Computed values

Task: estimate the DD-RSH-CAM result for As on Cd's site in Mg3CdTe4 (P-43m) (an ordered alloy).
Answer: As–Te nearest-neighbour bond length for charge -2 2.65 Å, magnitude of the As displacement from its lattice site for defect charge -2 2.00 Å, As–Mg nearest-neighbour bond length for charge -3 2.56 Å and magnitude of the As displacement from its lattice site for defect charge -3 1.99 Å